According to RPBE//r²SCAN+rVV10, the removal of one surface atom as TaCl3(g) on initially clean Ta(110) after adsorption of 3.3 Cl atoms per nm² (0.92 nm² cell) (remark: not checked against measurements; an upper bound) has a removal energy (at the easiest site found, with any ligands taken from the surface) of 7.37 eV.
According to rev-vdW-DF2//r²SCAN+rVV10, the removal of one surface atom as Ge(g) on germanium (100) surface, initially bare with p(2×2) buckled dimers, with 6.3 × 10¹⁴ S atoms/cm² adsorbed (1.28 nm² cell) (remark: not checked against measurements; a rebuilt layer, which a real surface needn't reach; an upper bound) has a removal energy (at the easiest site found, with any ligands taken from the surface) of 4.44 eV.